First-principles data

intermetallic MnPd2Cu in #123 / r2SCAN / Drude plasma frequency: 5.85 eV / rms Fermi velocity ⟨v_F²⟩^(1/2): 8.24 ×10⁵ m/s / ρ0λ product: 12.7 ×10⁻¹⁶ Ω m² / plasma frequency along the direction where it is lowest: 5.84 eV / largest principal value of ωp: 5.88 eV / ρλ along the most favorable axis: 12.5 ×10⁻¹⁶ Ω m²
BaMg11Zn in C2/m / r2SCAN / Drude plasma frequency: 4.07 eV / rms Fermi velocity ⟨v_F²⟩^(1/2): 6.49 ×10⁵ m/s / ρ0λ product: 21.0 ×10⁻¹⁶ Ω m² / plasma frequency along the direction where it is lowest: 3.50 eV / largest principal value of ωp: 4.89 eV / ρλ along the most favorable axis: 15.4 ×10⁻¹⁶ Ω m²
CoNi6Pd in P4/mmm / r2SCAN / Drude plasma frequency: 6.29 eV / rms Fermi velocity ⟨v_F²⟩^(1/2): 4.27 ×10⁵ m/s / ρ0λ product: 7.16 ×10⁻¹⁶ Ω m² / plasma frequency along the direction where it is lowest: 6.14 eV / largest principal value of ωp: 6.37 eV / ρλ along the most favorable axis: 6.80 ×10⁻¹⁶ Ω m²
intermetallic MoRu5Ga4 in #123 / r2SCAN / Drude plasma frequency: 5.55 eV / rms Fermi velocity ⟨v_F²⟩^(1/2): 4.43 ×10⁵ m/s / ρ0λ product: 8.82 ×10⁻¹⁶ Ω m² / plasma frequency along the direction where it is lowest: 3.33 eV / largest principal value of ωp: 6.37 eV / ρλ along the most favorable axis: 6.71 ×10⁻¹⁶ Ω m²
intermetallic Zr4CoAl in #97 / r2SCAN / Drude plasma frequency: 2.47 eV / rms Fermi velocity ⟨v_F²⟩^(1/2): 2.30 ×10⁵ m/s / ρ0λ product: 20.6 ×10⁻¹⁶ Ω m² / plasma frequency along the direction where it is lowest: 2.04 eV / largest principal value of ωp: 3.15 eV / ρλ along the most favorable axis: 13.3 ×10⁻¹⁶ Ω m²
magnesium rhodium copper silicide Mg2Rh5CuSi2 in #127 / r2SCAN / Drude plasma frequency: 3.37 eV / rms Fermi velocity ⟨v_F²⟩^(1/2): 3.99 ×10⁵ m/s / ρ0λ product: 19.1 ×10⁻¹⁶ Ω m² / plasma frequency along the direction where it is lowest: 2.65 eV / largest principal value of ωp: 4.49 eV / ρλ along the most favorable axis: 11.1 ×10⁻¹⁶ Ω m²
CaNbO3 in R3c / r2SCAN / Drude plasma frequency: 4.12 eV / rms Fermi velocity ⟨v_F²⟩^(1/2): 5.03 ×10⁵ m/s / ρ0λ product: 14.8 ×10⁻¹⁶ Ω m² / plasma frequency along the direction where it is lowest: 4.06 eV / largest principal value of ωp: 4.22 eV / ρλ along the most favorable axis: 14.1 ×10⁻¹⁶ Ω m²
intermetallic Li4RhIrGa2 in #115 / r2SCAN / Drude plasma frequency: 5.91 eV / rms Fermi velocity ⟨v_F²⟩^(1/2): 7.78 ×10⁵ m/s / ρ0λ product: 11.4 ×10⁻¹⁶ Ω m² / plasma frequency along the direction where it is lowest: 5.71 eV / largest principal value of ωp: 6.00 eV / ρλ along the most favorable axis: 10.8 ×10⁻¹⁶ Ω m²